First-principles data

compound & case & theory & remark & result \\
\hline
the reaction RuO(cymene)* → RuO* + cymene* on Ru(10-11) & cymene: p-cymene & rev-vdW-DF2 & this method puts whole depositions too far uphill; an adsorbate's ring lies on the surface, and has nearly left its metal & ΔE of reaction with adsorbates at infinite separation -0.37 eV \\
otherwise unpassivated GaN(11$\bar{2}$0) surface & reaction Cl* + H* → HCl(g) (recombinative desorption) at two bonded surface atoms (Ga-Cl and N-H), 1.14 nm² simulation cell & HSE06-D3(BJ)//r²SCAN+rVV10 & not checked against measurements; other bonds change too & ΔE$_{rxn}$ (separated products) 2.49 eV; energy change of reaction up to the adsorbed products 2.03 eV; desorption energy of the gas-phase product 0.46 eV \\
elementary step PF$_2$O* + * → PFO* + F* on Rh(100) & - & RPBE//rev-vdW-DF2 & not checked against measurements & ΔE of reaction with adsorbates at infinite separation 0.16 eV \\
reaction Ir(C2H4)2(Cp)* → Ir(C2H4)(Cp)* + C2H4* on Ir(100) & - & rev-vdW-DF2 & this method puts whole depositions too far uphill; an adsorbate's ring lies on the surface, and has nearly left its metal & ΔE of reaction with adsorbates at infinite separation -3.67 eV \\
Ta(110) with 7.3 F per nm² on its terrace & etch step *TaO + *F → TaOF(g) (the Ta is an adatom, and takes F from the terrace), 1.23 nm² cell & rev-vdW-DF2//r²SCAN+rVV10 & not checked against measurements & reaction energy including product desorption 4.95 eV; ΔE to the adsorbed final state, prior to desorption 0.03 eV; desorption energy of the volatile product 4.92 eV; E$_{rxn}$ to the adsorbed product (lowest-energy configuration found) -0.25 eV; desorption energy of the gas-phase product from its most stable adsorbed configuration found 5.20 eV \\
the reaction AlH2(CH3)* → AlH2* + CH3* on Al-terminated Ni2Al3(10-11) & - & rev-vdW-DF2 & this method puts whole depositions too far uphill & ΔE of reaction with adsorbates at infinite separation -0.01 eV \\
Si(100)-(2×1), with one Cl on each dimer atom & etch step (*Si)2(*SiCl)SnCl + Cl(g) → Sn-Cl-Si, with the radical bridging the two atoms whose bond has parted (Cl• breaking the Sn-Si back bond, from the Sn side; Sn in place of the reacting Si atom), 1.18 nm² cell & r²SCAN+rVV10 & not checked against measurements; other bonds change too; without the halogen atom's spin-orbit coupling & reaction energy ΔE$_r$ from the isolated reactants to the product -1.29 eV \\
decomposition of SiH$_2$I$_2$* to SiHI$_2$* + H* over silicon-terminated Mo$_3$Si(110) with preadsorbed fluorine (14.8 atoms/nm²) & periodic surface cell of 1.35 square nanometres & optB88-vdW//rev-vdW-DF2 & not checked against measurements; the surface itself rearranges; the layer rearranges into a lower form than its reference; an adsorbed state may be short-lived; it may split as it lands; the layer rearranges into a higher form than its reference, and a lower one may exist; the layer has a lower arrangement that the search missed; may include a further rebuilding of the surface & ΔE of reaction with adsorbates at infinite separation 0.04 eV \\
InF$_3$(01$\bar{1}$2) & ligand transfer F* + BCl3 → Cl* + BFCl2, which hands Cl to a top In atom (originally bonded to 6 F; already with 2 Cl in place of as many F), in-plane supercell area: 1.17 nm2 & HSE06-D3(BJ)//r²SCAN+rVV10 & not checked against measurements; a state may be metastable & reaction energy from the separated reactants to the separated products, in the surface's lowest form found -0.57 eV \\
Si$_{44}$O$_{66}$ model of amorphous SiOₓ with x = 1.5 & reaction Si-Si + H2 → Si-H + H-Si of one molecule with one Si-Si bond, at one 2.41 Å bond picked as typical, with the attacked Si bonded to 4 Si, and the leaving Si to 2 O and 2 Si at angles of 102°, 110° and 118° to the bond & r²SCAN on r²SCAN+rVV10 geometries & the same calculation in r2SCAN+rVV10 missed its lab check on reaction energies; the glass is a bond-switching model & ΔE$_{rxn}$ (vs. free molecule + empty glass, negative = favourable) 0.68 eV \\
reaction Ti(N(CH3)2)3Cp(NH)* → Ti(HN(CH3)2)(N(CH3)2)2CpN* on N/Ti-terminated TiN(100) & - & rev-vdW-DF2 & this method puts whole depositions too far uphill & ΔE of reaction with adsorbates at infinite separation 0.09 eV \\
a-SiO$_2$ with 4.1 OH/nm² & etch step (*O)2SiF2 + HF(g) + NH3(g) → (*O)SiF3 + *OH + NH3(g) (HF breaking the Si-O back bond, with NH3 as the proton's relay), initial first coordination shell of one Si: F at 1.58, 1.58 Å and O at 1.59, 1.61 Å, in-plane cell area 1.45 nm² & ωB97M-V//r²SCAN+rVV10 with a CCSD(T) cluster correction & not checked against measurements; one patch of a glass that a learned potential made; one site of one small amorphous model; the reference surface relaxed to a lower form; the surface is metastable, as it has a lower form & energy of reaction between the separated reactants and the separated products -0.26 eV \\
Zn$_2$SiO$_4$ in non-crystalline form & reaction Zn-O + H2 → Zn-H + H-O of one molecule with one Zn-O bond, minimum from a search over such bonds & rev-vdW-DF2 on r²SCAN+rVV10 geometries & the same calculation in r2SCAN+rVV10 missed its lab check on reaction energies; a learned potential made the glass; the search is unsure in glasses with a metal; reducing the cations instead may be far more favourable & ΔE$_{rxn}$ (vs. free molecule + empty glass, negative = favourable) -0.64 eV \\
Si$_2$H$_6$* → SiH$_3$SiH$_2$* + H* on Si-terminated CoSi$_2$(111) with 2.7 Cp nm⁻² preadsorbed & periodic surface cell of 1.49 square nanometres & RPBE//rev-vdW-DF2 & not checked against measurements; the layer rearranges into a higher form than its reference, and a lower one may exist; the search may have missed a lower arrangement of the layer & ΔE of reaction with adsorbates at infinite separation -0.40 eV \\
1,5-cyclooctadiene* + O* → cyclo[CH$_2$CH$_2$CHCHCH$_2$CHCHCH]* + OH* over Pt(111) & cod: 1,5-cyclooctadiene & RPBE//rev-vdW-DF2 & not checked against measurements & ΔE of reaction with adsorbates at infinite separation -0.22 eV \\
fluorosilicate glass (SiOF) with 7 atomic percent fluorine (model composition Si$_{36}$F$_8$O$_{68}$) & reaction Si-F + H2S → Si-SH + HF of one molecule with one Si-F bond, average of 3 typical bonds & r²SCAN on r²SCAN+rVV10 geometries & the same calculation in r2SCAN+rVV10 missed its lab check on reaction energies; the glass is a bond-switching model & E$_{products}$ − E$_{reactants}$ (free molecule and empty glass as reactants, byproduct removed to the gas phase) 1.21 eV \\
reaction CH3* → CH2* + H* on Si-terminated NiSi2(111) precovered with 3.5 CH3 per nm² & periodic surface cell of 1.15 square nanometres & RPBE//rev-vdW-DF2 & not checked against measurements & ΔE of reaction with adsorbates at infinite separation 0.99 eV \\
surface reaction HfF$_3$(a) → HfF$_2$(a) + F(a) on the Si termination of HfSi(210) (unit cell axes b < c < a) & - & RPBE//rev-vdW-DF2 & this method puts whole depositions too far uphill & ΔE of reaction with adsorbates at infinite separation 0.82 eV \\
Al$_2$SiO$_5$ in non-crystalline form & reaction Al-O + NH3 → Al-NH2 + H-O of one molecule with one Al-O bond, for a single typical 1.8 Å bond, target Al 4-fold coordinated by O, leaving O attached to 1 Si and 2 Al at 92° and 138° to the bond & r²SCAN on r²SCAN+rVV10 geometries & the same calculation in r2SCAN+rVV10 missed its lab check on reaction energies; a learned potential made the glass; other bonds change too; the search is unsure in glasses with a metal & ΔE$_{rxn}$ (vs. free molecule + empty glass, negative = favourable) 1.80 eV \\
decomposition of SiH$_2$Cl$_2$* to SiH$_2$Cl* + Cl* over silicon-terminated TaSi$_2$(10$\bar{1}$2) with preadsorbed iodine (6.5 atoms/nm²) & periodic surface cell of 1.53 square nanometres & RPBE//rev-vdW-DF2 & not checked against measurements; the surface itself rearranges; an adsorbed state may be short-lived; it may split as it lands; the search may have missed a lower arrangement of the layer & ΔE of reaction with adsorbates at infinite separation 2.65 eV \\
conversion of adsorbed Si$_3$H$_8$ and adsorbed chlorine into adsorbed SiH$_3$SiH$_2$SiH$_2$ and adsorbed HCl on Si/Ti-terminated Ti$_5$Si$_3$(0001) & - & RPBE//rev-vdW-DF2 & not checked against measurements; the program warned about an electronic state; an adsorbate has partly split & ΔE of reaction with adsorbates at infinite separation 1.82 eV \\
CH$_3$CNCH$_3$* → CH$_3$N* + CH$_3$C* on Al-terminated NiAl(100) & - & rev-vdW-DF2 & not checked against measurements & ΔE of reaction with adsorbates at infinite separation 0.05 eV \\
dissociation of adsorbed SiH$_3$Cl into adsorbed SiH$_2$Cl and H on Co/Si-terminated CoSi(100) at a preadsorbed Si coverage of 13.7 nm⁻² & periodic surface cell of 1.17 square nanometres & RPBE//rev-vdW-DF2 & not checked against measurements & ΔE of reaction with adsorbates at infinite separation -1.22 eV \\
the reaction Hf(MeCp)2* → Hf(cyclo[C(CH2)CHCHCHCH])(MeCp)* + H* on Hf/N-terminated HfN(100) & - & optB88-vdW//rev-vdW-DF2 & this method puts whole depositions too far uphill; an adsorbate's ring lies on the surface, and has nearly left its metal & ΔE of reaction with adsorbates at infinite separation -1.04 eV \\